DFT results

r2SCAN meta-GGA predicts that Mo2Zr2C3 (C2/m, No. 12) has a D_calc of 7.40 g cm⁻³, an E_compound − E_competing phases of 6 meV atom⁻¹, a crystal binding energy relative to isolated atoms of 7.12 eV per atom and a N(E_F) of 0.43 per eV per atom.

HSE06 hybrid DFT predicts that Pt2PdMnO6 (Cmmm, No. 65) (temperature: 300) (remark: without scattering by spins) has a phonon thermal conductivity in the direction of highest conductivity at 300 K from HSE06 Boltzmann transport calculations of 43.37 W/m·K, a mean phonon thermal conductivity κ_ph at 300 K for isotopically pure material (Boltzmann transport, HSE06) of 31.37 W/m·K, a phonon thermal conductivity along a at 300 K from the BTE with HSE06 force constants of 29.27 W/m·K, a lattice thermal conductivity κ_b at 300 K from HSE06 BTE calculations of 19.66 W/m·K and a BTE-predicted c-direction phonon thermal conductivity κ_ph at 300 K in HSE06 of 43.37 W/m·K.

r2SCAN+rVV10 predicts that Ga6CdAs4Se4 (F-43m, No. 216) has a net magnetic moment μ of 0.00 Bohr magnetons per atom.

r2SCAN meta-GGA predicts that Pt6Zr3Y2Sb6 (Cm, No. 8) has a shear elastic modulus of 53 GPa and a Young's modulus of elasticity of 137 GPa.

r2SCAN+rVV10 predicts that Sn2GeI6 (R-3) has a shear elastic modulus of 8 GPa and a Young's modulus of elasticity of 21 GPa.

r2SCAN meta-GGA predicts that Mg2ZnO3 (I4/mmm) has a D_calc of 4.75 g cm⁻³ and a crystal binding energy relative to isolated atoms of 4.73 eV per atom.

r2SCAN meta-GGA predicts that Sr4Ta3VO12 (Im-3m) has a shear elastic modulus of 99 GPa and a Young's modulus of elasticity of 250 GPa.

r2SCAN+rVV10 predicts that HfS3 (P21/m) (temperature: 300) has a max. principal κ_L (300 K, BTE, r2SCAN) of 24.74 W/m·K, a κ_L (avg., isotopically pure, 300 K, r2SCAN-BTE) of 12.68 W/m·K, a four-phonon scattering fraction for heat-carrying modes at 300 K from the Boltzmann transport equation with r2SCAN of 9.0 %, a phonon mean free path at 50% cumulative lattice thermal conductivity at 300 K (BTE, r2SCAN) of 94.1 nm, a lattice thermal conductivity along the a axis at 300 K from the Boltzmann transport equation with r2SCAN of 11.37 W/m·K and a κ_lat,b (300 K, BTE, r2SCAN) of 24.74 W/m·K.

DFT (PBEsol) predicts that Li3Pd4Be16Al (P-43m) has a room-temperature resistivity of 13.6 μΩ cm.

Meep, on r2SCAN with the gap of HSE06 gives KBa11Ru3OsH24O3F (Pm) a wire-grid polarizer extinction ratio at 193 nm of 43.8 dB and a transmittance of the wire-grid polariser at a wavelength of 193 nm of 27 %.

phonons at Γ and the response to a field (r2SCAN) gives K3HTe (Pm-3m, No. 221) (temperature: 900, bands: hse06, carriers: holes, doping: 19) an ε_s (AMSET input) of 9.3 and an effective polar-mode energy E_po of 21 meV.

r2SCAN meta-GGA predicts that a BaLa2HfB4O12(100) slab (P-1, No. 2) has an E_surf of 0.70 J/m².